At the r²SCAN level, hexagonal ReIn [P6/mmm, no. 191] shows a lowest optical phonon frequency at Γ (imaginary shown as negative) of 48.66 cm-1.
At the DD-RSH-CAM level, trigonal LiRuF6 [P312, no. 149] ((0001) plane strained biaxially by +2.4%) shows a calculated band gap of 7.83 eV.
According to rVV10, Mg2AsPSe6 [R3] (remark: doubtful) has a hole effective mass (harmonic mean over directions) of 0.979 m_e.
According to HSE, tetragonal PdNi2Tl [P4/mmm, no. 123] (remark: doubtful; without LO-TO splitting) has an ω_max(Γ) of 183 cm-1.
At the rMS-RPBEl level, WC-type ZrS [P-6m2] (+1% biaxial strain in the (10-10) plane) shows a density of states within about 0.2 eV of the Fermi energy of 0.082 states/eV per atom, an E_strained − E_unstrained of 2.691 meV/atom and an average in-plane stress (σxx + σyy)/2 (tensile > 0) of 2.589 GPa.
According to r²SCAN, rhombohedral Mg4Rh3Ni [R-3m, no. 166] has a phonon-limited basal-plane resistivity at 300 K of 5.140 uOhm cm, a phonon contribution to the c-axis resistivity at 300 K of 5.121 uOhm cm, a total EPC strength λ of 0.155 and an electronic mean free path at T = 300 K of 18.80 nm.
According to r²SCAN, Zr2NbAu [P4/mmm] has a lattice parameter a of 3.449 Å, a c-axis length of 6.716 Å, a density of 9.820 g cm⁻³ and an average nearest-neighbor distance of 2.950 Å.
At the DFT-LDA level, YScAl4 [F-43m] shows a density of states within about 0.2 eV of the Fermi energy of 0.633 states/eV per atom.
At the LMBJ level, CdSbP [C2] (+1.5% uniaxial strain along [100]) shows a calculated band gap of 0.70 eV.
At the HSE level, monoclinic V4Cr3Fe [C2, no. 5] shows a formation enthalpy of 0.38 eV/atom.
According to r²SCAN, orthorhombic Li2Ga [Cmcm, no. 63] (under uniaxial strain of +2% in the [010] direction, other dimensions fixed) has a density of states within about 0.2 eV of the Fermi energy of 0.218 states/eV per atom, an E_strained − E_unstrained of 1.172 meV/atom and a stress along the uniaxial loading direction (positive for tension) of 1.092 GPa.
According to GGA-PBEsol, orthorhombic KTlInNbTe4 [I222, no. 23] has a bulk elastic modulus of 18 GPa.